Calculated properties

| compound | space group | functional | field gradient Vzz (Pd) [×10²¹ V/m²] | field gradient's asymmetry (Pd) | quadrupole coupling size (Pd) [MHz] | highest NQR line (Pd) [MHz] |
|---|---|---|---|---|---|---|
| Au3PdCa2 | Pmm2 | r2SCAN meta-GGA | 3.43 | 0.04 | 54.7 | 16.4 |